Computed values

| Crystal | Symmetry | Case | Theory | Remark | Result | lab value |
|---|---|---|---|---|---|---|
| In4N3As | Amm2 | +1% isotropic strain within the (010) plane | DFT-LDA | - | cell volume per atom 18.2 Å³ per atom | - |
| SnP | Fm-3m | in the SnAs lattice | PET-OMat-S (machine-learned potential) | - | arithmetic mean of the Voigt and Reuss shear moduli 30.97 GPa; Young's modulus (Voigt–Reuss–Hill average) 73.90 GPa; single-crystal elastic constant C11 96.42 GPa; single-crystal elastic constant C12 11.99 GPa; single-crystal elastic constant C44 25.13 GPa | - |
| WTiSe3Te | P3m1 | - | PBE+D3(BJ) | - | cell volume per atom 21.4 Å³ per atom | - |
| ordered Ge0.6Si0.4 | R-3m | -2.4% isotropic strain within the (0001) plane | r²SCAN | - | calculated energy band gap 0.37 eV | Ge0.6Si0.4 (alloy, amorphous): optical gap = 1.53 eV (film, hydrogenated (about 10 at.% H), E04 gap (absorption 10^4 cm-1), photothermal deflection spectroscopy) |
| RuFe3Si4 | R3 | - | PET-OMat-S (machine-learned potential) | - | compression modulus 209 GPa | - |
| RuOs | Cmmm | on the lattice of RuFe | optB88-vdW | - | average DOS within approximately ±0.2 eV of the Fermi level 1.590 states/eV per atom; mean Fermi velocity ⟨v_F⟩ 3.939 10⁵ m/s; maximum spin magnetic moment on a single atom 0.000 μ_B | - |
| ordered Ga0.75Al0.25As | Pmm2 | in the Ga3AlP4 lattice | HSE06@PBE | - | calculated energy band gap 1.83 eV | Ga0.75Al0.25As (alloy, F-43m): band gap = 1.81 eV (film, 300 K, direct, reflectivity) |
| HfZrTi2N4 | Pmmm | -0.8% biaxial strain in the (010) plane | GGA-PBEsol | - | average DOS within approximately ±0.2 eV of the Fermi level 0.383 states/eV per atom; energy difference ΔE with respect to the unstrained lattice 2.975 meV/atom; average in-plane stress (σ_xx + σ_yy)/2 (tensile > 0) -5.843 GPa | - |
| ordered ZnSe0.8Te0.2 | I-4m2 | - | r²SCAN | - | a-axis length 4.078 Å; unit cell dimension c 28.67 Å; mass per unit volume 5.366 g/cm^3; mean nearest-neighbour (NN) spacing 2.480 Å; shortest Zn–neighbor distance in the first coordination shell 2.464 Å; longest Zn–X distance (X = first-shell neighbor) 2.600 Å | - |
| PdCuPtSn | F-43m | - | GGA-PBEsol | - | calculated energy band gap 0.00 eV | - |
| ordered Ge2.5Sn0.5N4 | R-3m | - | GGA-PBEsol | doubtful | hole eff. mass (directional harmonic avg.) 0.813 m_e | - |
| hcp V | P63/mmc | - | GGA-PBE | - | average DOS within approximately ±0.2 eV of the Fermi level 1.831 states/eV per atom | - |